Computed values

AuBa₂O₆Y (No. 225), neutral yttrium on the gold site (Y_Au), supercell size: 40 atoms by HSE06 hybrid DFT -> calculated gap between filled and empty levels 0.000 eV